Within HISS, interstitial H near the Al2O3/In0.5Ga0.5As(110) interface (0.3 Å into the amorphous Al2O3 from interface 2, the lower (110) face of In0.5Ga0.5As against Al2O3, bonded to 1 As at charge +1, bonded to 1 As at charge -1) (remark: one site in one model; one charge is only metastable; the same calculation in HSE06 missed its lab check) is found to have a (+1/0) charge transition level above the VBM of In0.5Ga0.5As of 0.86 eV.